Simulation summary

- HfZrO4 in Pc, C on O's site next to F on O's site, polar orthorhombic phase, Hf and Zr in alternate (001) planes, charge -2, spin 1/2, on the O site with 1 Hf and 2 Zr at a mean 2.11 Å and the O site with 2 Hf and 2 Zr at a mean 2.19 Å, about C1 symmetry, nucleus: Zr with 6 O at 2.11 to 2.43 Å and 1 F at 2.14 Å, with the most spin: HSE06 (remark: hardly checked against measurements for such a metal; much of the isotropic part may be the PAW potential's error; the isotropic part is numerically unsure by about 3 MHz; the orbital term is left out, and may be large; the isotropic part lacks core polarization) a_iso(⁹¹Zr) 81.3 MHz
- monoclinic O2Zr in P2_1/c, Mg incorporated on the Zr sublattice paired with Si incorporated on the Zr sublattice, charge -1, spin 1/2, about C1 symmetry, nucleus: Zr with 7 O at 2.04 to 2.30 Å, 2.15 Å from the atom with the most spin: PBEsol on HSE06 geometries (remark: this charge is never the stable one; the isotropic part is numerically unsure by about 3 MHz; the isotropic part lacks core polarization) a_iso(⁹¹Zr) 6.99 MHz